Calculated properties

Calculations on one impact of a neutral 25 eV He atom on W(100) without adsorbates (incident along the normal, on a line that passes 1.65 Å from W at the top and 1.80 Å from W at the top, slab at 0 K, at the moment of the greatest force on the projectile) with r2SCAN (remark: not checked against measurements; one trajectory, not a mean) yield a potential energy referenced to the undisturbed surface and a distant projectile of 21.67 eV.
Calculations on one impact of a neutral 25 eV Ar atom on amorphous SiO2 surface with a free OH density of 1.4 nm⁻² (incident along the normal, aimed at a point 0.1 Å from the highest Si atom, on a line that passes 1.28 Å from O at the top and 1.96 Å from H 0.1 Å above the top, slab at 0 K, at the moment of the greatest force on the projectile) with RPBE on r²SCAN geometries (remark: not checked against measurements; one trajectory, not a mean; a learned potential made the glass) yield a potential energy referenced to the undisturbed surface and a distant projectile of 12.54 eV.